We ran r²SCAN on a nanosheet of MgFeClI3 (remark: doubtful) and found that its electron affinity is 4.98 eV.
When V_Bi⁰ in R-phase BiFeO3 (supercell size: 30 atoms) is calculated with WC, the theoretical gap between filled and empty levels is 0.000 eV.
We ran GGA-PBE on Nb_Cu⁰ in sulvanite-type Cu3NbS4 (supercell size: 32 atoms) and found that its net spin moment of the cell is 1.979 μB and its largest spin moment on one atom is 0.731 μB.
We ran PBE+D3(BJ) on a sheet of SnGeBi4Te8 (space group Cm) (2 layers) and found that its cleavage energy is 0.51 J/m².
We ran HSE06@PBE on the (11-20) surface of CuPt-ordered AlGaAs2 (space group R3m) (4.0 Å film) and found that its electron affinity is 3.43 eV.
When the (100) surface of TiBrCl (space group P4/nmm) (6.9 Å film) is calculated with HSE, the largest spin moment on one atom is 1.595 μB.
When v_Si⁰ in VNiSi (space group #216) (supercell size: 24 atoms) is calculated with GGA-PBEsol (remark: doubtful), the density of states within about 0.4 eV of the Fermi level is 0.848 states/eV per atom and the spin polarisation near the Fermi level is 28.06 %.
We ran MACE-MPA-0 (machine-learned potential) on HfGeSi4N8 (space group #6) and found that its shear modulus (Hill average) is 65.33 GPa, its Young's modulus (Hill average) is 176.0 GPa, its highest zone-centre vibration of the computed cell is 955.4 cm⁻¹, its Poisson's ratio (Hill average) is 0.347, its longitudinal speed of sound in a polycrystal is 7.666 km/s and its transverse speed of sound in a polycrystal is 3.711 km/s.